tetragonal IrAuCd2In2 (P4/mmm, #123) by DFT-PBEsol → formation energy -0.07 eV per atom
Ti2MoCo6Al3 (P4/mmm) by mBEEF → density of states within about 0.4 eV of the Fermi level 0.446 states/eV per atom, spin polarisation near the Fermi level 27.42 %, largest spin moment on one atom 1.331 μB